Simulation summary

Q: What does r2SCAN-L give for cubic perovskite SrFeO$_{3}$ [Pm$\bar{3}$m, No. 221]?
A: The volume per atom is 11.2 Å3/atom.

Q: What does r2SCAN give for a (10$\bar{1}$0)-oriented SnHgS$_{2}$ surface [P$\bar{3}$m1, No. 164] (12.6-Å-thick slab)?
A: The VBM depth below vacuum is 5.54 eV.

Task: estimate the MVS result for Si$_{4}$C$_{3}$Sn [R3m, No. 160].
Answer: mean density of states in a window of roughly ±0.4 eV centred on E$_{F}$ 0.097 states/eV per atom

Task: estimate the PBEsol result for Na$_{2}$Cu$_{3}$Ge$_{4}$O$_{12}$ [P$\bar{1}$, No. 2] (remark: not the ground state).
Answer: largest single-site spin moment (m$_{max}$) 0.612 Bohr magnetons

Task: estimate the PET-MAD-S 1.6 (machine-learned potential) result for ordered Cd$_{0.25}$Hg$_{0.75}$Te [Pmn2$_{1}$, No. 31].
Answer: ΔH$_{f}$ -0.30 eV/atom

Q: What does SOGGA give for HfTi$_{4}$MoN$_{6}$ [C2/m, No. 12] (remark: doubtful: it includes the strain energy of another functional's geometry)?
A: The ΔH$_{f}$ is -1.69 eV/atom.

Task: estimate the r2SCAN result for a neutral vacant Ag site in AgGaTe$_{2}$ [P$\bar{4}$m2, No. 115] (supercell size: 32 atoms, reference: pure elements).
Answer: formation energy E$_{f}$ 0.37 eV

Task: estimate the rev-vdW-DF2 result for a (1 1 0)-oriented TaW$_{2}$Mo surface [F$\bar{4}$3m, No. 216] (4.5-Å-thick slab).
Answer: E$_{vac}$ − E$_{F}$ 4.68 eV

Q: What does GAM give for a neutral H interstitial in TiCu$_{3}$S$_{4}$ [P$\bar{4}$3m, No. 215] (supercell size: 32 atoms, reference: pure elements) (remark: doubtful: it includes the strain energy of another functional's geometry)?
A: The formation energy E$_{f}$ is 0.02 eV.

Q: What does r2SCAN give for a (0 0 1)-oriented RbBeI$_{3}$ surface [C2/m, No. 12] (6.0-Å-thick slab)?
A: The conduction band minimum below the vacuum level is 1.24 eV.

Q: What does r2SCAN+D3(BJ)-ATM give for the neutral In self-interstitial in InGa$_{3}$Al$_{2}$P$_{6}$ [C2, No. 5] (supercell size: 36 atoms, reference: pure elements) (remark: doubtful: it includes the strain energy of another functional's geometry)?
A: The formation energy E$_{f}$ is 4.27 eV.

Q: What does PBEsol give for a (100)-cut slab of SrScSn (ca. 7 Å thick, in the ordered crystal's own setting, outermost Sc sites occupied by Mn)?
A: The net magnetization is 0.89 Bohr magnetons per atom.